| compound | symmetry | case | theory | remark | result |
|---|---|---|---|---|---|
| Ta3WMo2 | - | (100) film, about 9 Å thick (on the ordered crystal's own axes) | DFT (r2SCAN) | - | average DOS within approximately ±0.2 eV of the Fermi level 0.803 states/eV per atom |
| Hf4Rh3Zn | I4/mmm | (100) surface, 9.2 Å film | r2SCAN+SOC | - | average DOS within approximately ±0.2 eV of the Fermi level 0.587 states/eV per atom |
| Ti3AsSe3 | P63/m | (0001) surface, 5.3 Å film | DFT (r2SCAN) | - | average DOS within approximately ±0.2 eV of the Fermi level 0.584 states/eV per atom |
| Sc2VC2(010) surface | No. 15 | 19.3 Å thin film | DFT (PBEsol) | - | average DOS within approximately ±0.2 eV of the Fermi level 0.669 states/eV per atom |
| PdTe5(100) surface | No. 10 | 20.3 Å thin film | hybrid DFT (HSE06) | - | average DOS within approximately ±0.2 eV of the Fermi level 0.385 states/eV per atom |
| Y5PdTe4 | - | (110) film, about 13 Å thick (on the ordered crystal's own axes) | DFT (r2SCAN) | - | average DOS within approximately ±0.2 eV of the Fermi level 0.815 states/eV per atom |
| SrAu2Sn2 | P21/m | (010) surface, 6.9 Å film | hybrid DFT (HSE06) | - | average DOS within approximately ±0.2 eV of the Fermi level 0.448 states/eV per atom |
| MnSeTe | No. 156 | - | SCAN+rVV10 | - | average DOS within approximately ±0.2 eV of the Fermi level 0.371 states/eV per atom; mean Fermi speed 5.178 10⁵ m/s; DOS spin polarization near EF 70.48 %; largest local spin magnetic moment μ_spin 3.679 μ_B |
| Au4In2SnSb(100) surface | No. 139 | 5.6 Å thin film | HISS | doubtful | average DOS within approximately ±0.2 eV of the Fermi level 0.298 states/eV per atom |
| HfPdNi | No. 107 | - | hybrid DFT (HSE06) | - | average DOS within approximately ±0.2 eV of the Fermi level 0.438 states/eV per atom; mean Fermi speed 5.492 10⁵ m/s |
| Mg3Ga | - | (111) film, ≈12 Å thick, Ga → Y substitution at the outermost Ga sites | hybrid DFT (HSE06) | - | average DOS within approximately ±0.2 eV of the Fermi level 0.575 states/eV per atom |
| LaHg2 | - | (11-20) film, film thickness ~8 Å | DFT (PBEsol) | - | average DOS within approximately ±0.2 eV of the Fermi level 0.996 states/eV per atom |
| tantalum diarsenide(110) surface | No. 139 | 9.6 Å thin film | DFT (PBEsol) | - | average DOS within approximately ±0.2 eV of the Fermi level 0.338 states/eV per atom |
| V2MoSi | Ama2 | (110) surface, 9.6 Å film | DFT (PBEsol) | - | average DOS within approximately ±0.2 eV of the Fermi level 0.962 states/eV per atom |
| 1T-PdSe2 | P-3m1 | - | HISS | - | average DOS within approximately ±0.2 eV of the Fermi level 0.271 states/eV per atom; mean Fermi speed 5.255 10⁵ m/s |
| Rh6NiAl5(010) surface | No. 65 | 6.3 Å thin film | DFT (r2SCAN) | - | average DOS within approximately ±0.2 eV of the Fermi level 0.571 states/eV per atom; DOS spin polarization near EF -23.37 %; largest local spin magnetic moment μ_spin 0.989 μ_B |
| MoCr4 | I4/m | (100) surface, 9.7 Å film | DFT (LDA) | - | average DOS within approximately ±0.2 eV of the Fermi level 0.945 states/eV per atom |
| ScHf2Rh4Zn(10-10) surface | No. 166 | 3.9 Å thin film | DFT (r2SCAN) | - | average DOS within approximately ±0.2 eV of the Fermi level 0.571 states/eV per atom |
| L12 Pt3In(311) surface | - | 4.8 Å thin film | r2SCAN+SOC | - | average DOS within approximately ±0.2 eV of the Fermi level 0.963 states/eV per atom |
| FeTi2Si2 | No. 127 | - | DFT (PBEsol) | - | average DOS within approximately ±0.2 eV of the Fermi level 0.613 states/eV per atom; DOS spin polarization near EF -11.67 %; Hill-averaged shear modulus GH 110.9 GPa; Hill Young's modulus EH 275.0 GPa; elastic stiffness coefficient c11 284.9 GPa; elastic stiffness coefficient c12 118.1 GPa |
| Y3PdAl3Si2 | - | (10-10) film, roughly 12 angstroms thick, using the ordered phase's crystallographic axes, outermost yttrium atoms replaced by lanthanum | hybrid DFT (HSE06) | - | average DOS within approximately ±0.2 eV of the Fermi level 0.188 states/eV per atom |
| ZrAg4 | - | (001) film, slab thickness ca. 14 Å, Miller indices {110} in the underlying cubic lattice, Cu substitution at the outermost Ag positions | HSE12+SOC | - | average DOS within approximately ±0.2 eV of the Fermi level 0.357 states/eV per atom |
| Ta5Ru | C2/m | (100) surface, 14.5 Å film | DFT (PBEsol) | - | average DOS within approximately ±0.2 eV of the Fermi level 0.942 states/eV per atom |
| Mg5Rh6Cu | Immm | (001) surface, 19.4 Å film | DFT (PBEsol) | - | average DOS within approximately ±0.2 eV of the Fermi level 1.003 states/eV per atom |
| BaMgCu(100) surface | No. 129 | 4.3 Å thin film | DFT (PBEsol) | - | average DOS within approximately ±0.2 eV of the Fermi level 0.834 states/eV per atom |
| Sc4Pd2AgIn(10-10) surface | No. 166 | 4.1 Å thin film | DFT (r2SCAN) | - | average DOS within approximately ±0.2 eV of the Fermi level 1.086 states/eV per atom |
| Sc3GaO(110) surface | No. 63 | 12.7 Å thin film | HISS | - | average DOS within approximately ±0.2 eV of the Fermi level 0.458 states/eV per atom |
| Ca2AuGe2(010) surface | No. 12 | 8.9 Å thin film | vdW-DF3-opt1 | - | average DOS within approximately ±0.2 eV of the Fermi level 0.432 states/eV per atom |
| PtB | I4/mmm | (100) surface, 7.6 Å film | HISS+SOC | - | average DOS within approximately ±0.2 eV of the Fermi level 0.312 states/eV per atom |
| Mo2GeSi3(110) surface | No. 99 | 4.6 Å thin film | DFT (r2SCAN) | - | average DOS within approximately ±0.2 eV of the Fermi level 0.619 states/eV per atom |
| Hf5Te4(110) surface | No. 87 | 22.5 Å thin film | rev-vdW-DF2 | - | average DOS within approximately ±0.2 eV of the Fermi level 0.541 states/eV per atom |
| V4Mo3(0001) surface | No. 166 | 12.4 Å thin film | hybrid DFT (HSE06) | - | average DOS within approximately ±0.2 eV of the Fermi level 0.721 states/eV per atom |